First-principles data

We ran RPBE//rev-vdW-DF2 on Ta(CH₃)(NH₂)Cl₂_ad + H_ad → Ta(NH₂)Cl₂_ad + CH₄_ad on TaN(10-11) (ε phase, N-terminated) (remark: a lower path, on which other bonds change too, may exist; a much lower path may exist) and found that its ETS − EIS, with the reactants adsorbed separately as the initial state is 1.52 eV. We ran DFT (r2SCAN) on substitutional molybdenum on the aluminum site (MoAl) in normal spinel Al₂MgO₄ and found that its net atomic charge of Mo from Bader analysis, defect charge state +3 is 2.93 e, its net atomic charge of Mo from Bader analysis, defect charge state +2 is 2.65 e, its net atomic charge of Mo from Bader analysis, defect charge state +1 is 2.28 e, its net atomic charge of Mo from Bader analysis, defect charge state 0 is 1.84 e and its net atomic charge of Mo from Bader analysis, defect charge state -1 is 1.29 e. When gaseous AlMe2(NEt2) (name: (diethylamido)dimethylaluminium) is calculated with binary-encounter-Bethe (BEB) theory on Hartree-Fock orbitals with an ωB97M-V threshold (remark: not checked against measurements), the 50 eV total electron ionisation (EI) cross-section is 20.8 Å², the 70 eV total electron ionisation (EI) cross-section is 22.0 Å², the 100 eV total electron ionisation (EI) cross-section is 21.3 Å², the 200 eV total electron ionisation (EI) cross-section is 16.7 Å², the 500 eV total electron ionisation (EI) cross-section is 9.68 Å² and the 1000 eV total electron ionisation (EI) cross-section is 5.84 Å². When the gas-phase reaction InEt3 + NH3 → InEt2(NH2) + C2H6 is calculated with CCSD(T)//PBE0-D3(BJ) (remark: not checked against measurements; the barrier from the reactants' complex may be much higher), the one-step enthalpic barrier at 298 K, measured from the isolated reactants is 63.7 kJ mol⁻¹. When polar orthorhombic (Pca21) HfO2 ((111) film at -2% biaxial strain, uniform polarization reversal with the polar and spacer layers swapping roles) is calculated with DFT-LDA (remark: the same calculation in r2SCAN+rVV10 missed its lab check; real films switch at far lower fields), the intrinsic coercive field from the maximum slope of the switching path, forward is 16.0 MV/cm and the intrinsic coercive field for backward switching, from the steepest slope of the energy path is 16.0 MV/cm. When the process H₂O + SiCl(OH)₂(NHSiH₃) → SiH₃(NH₂) + SiCl(OH)₃ in the aqueous phase (purely implicit solvation in pure water, undissociated molecules at 1 M) is calculated with LC-ωPBE-D3(BJ)/SMD//B3LYP-D4 (remark: checked against only a few measurements), the reaction free energy at 25 °C is -29.9 kJ mol⁻¹. When bcc Mo Σ5 (001) twist grain boundary containing Si (area per solute atom of 0.99 nm²) is calculated with DFT (PBEsol) (remark: only its sign in r2SCAN was checked against measurements), the Rice-Wang strengthening energy per solute atom (positive = strengthening, negative = embrittling), solute in its most stable site on either fracture surface is -0.94 eV. We ran rev-vdW-DF2 on solid Rh(C15H27Si)(C6H10) (C15H27Si has SMILES Cc1c(C)c([Si](C)(C)C(C)(C)C)[c-](C)c1C, C6H10 has SMILES C=C(C)C(=C)C) (P-1 molecular crystal with 2 formula units in the primitive unit cell) and found that its average rhodium–carbon bond length is 2.180 angstrom, its shortest non-bonded C...H distance between molecules is 2.64 angstrom, its shortest intermolecular H···H distance is 2.17 angstrom and its shortest intermolecular C···C distance is 3.63 angstrom. We ran PBEsol ΔSCF on r2SCAN+rVV10 geometries on a surface Al atom (bonded to 3 O and F, and to Cl of the adsorbate; 3.0 Å below the adsorbate-free surface's top heavy atom) beside intact adsorbed TiCl4 on amorphous Al₂O₃ with 7.2 F atoms/nm² (adsorbate coverage of 0.90 per nm²) (remark: its lab check passed, but had no case like this; one small patch, and a learned potential made the glass; the surface is metastable, as it has a lower form; partly dissociated, with a bond stretched by over 18%; its calibration, in a metal, may not carry over; a bond of the surface opens) and found that its EB(Al 2p3/2) (adsorbate-free surface E_vac = 0, calibrated to one experimental line) is 80.85 eV. When the reaction Al(NH2)2* + F* + NH3(g) → Al(NH2)3* + HF(g) at a top Al atom (originally bonded to 5 F) on (01-12) surface of α-AlF₃ at its pentacoordinate site (1.92 nm² supercell) is calculated with RPBE//r2SCAN+rVV10 (remark: not checked against measurements; a state may be metastable), the reaction energy of the ligand's uptake is 1.67 eV. We ran hybrid DFT (HSE06) on nitrogen incorporated in place of oxygen in an amorphous oxide of In, Ga and Zn in the atomic ratio 4:1:1 (O site originally coordinated by Zn (2.02 Å) and three In (2.16, 2.16 and 2.39 Å)) (remark: a learned potential made the glass; not checked against measurements, and a related check on crystals missed; a single hole may be bound too weakly; one site in one model) and found that its effective Hubbard correlation energy U of the defect is 0.16 eV. We ran r2SCAN+rVV10 on the reaction Al-O + HF → Al-F + H-O of one molecule with one Al-O bond in HfAl₂O₅ glass (for one 1.85 Å Al–O bond chosen for its low-energy transition state, attacked Al coordinated by 5 O, leaving O by 3 Al, Al–O–Al angles 95° and 125° to that bond) (remark: a learned potential made the glass; other bonds change too; the molecule falls apart with no barrier; the attacked bond doesn't fully break) and found that its ZPVE contribution to the reaction energy ΔEr (w.r.t. the gas-phase reactant and guest-free glass) is 0.12 eV.